DFT results

formula & symmetry & method & remark & excess enthalpy over a mechanical mixture of Pmc21 SeO2 and Pmc21 TeO2 [meV per atom] \\
\hline
TeSe3O8 & Pm, #6 & r2SCAN+D3(BJ) & doubtful: the cell and its end members may not have kept one structure & -0.069 \\
TeSeO4 & Pmc21, #26 & r2SCAN+D3(BJ) & doubtful: the cell and its end members may not have kept one structure & -3.825 \\
Te3SeO8 & Pm, #6 & LDA & doubtful: it includes the strain energy of another functional's geometry & 0.039 \\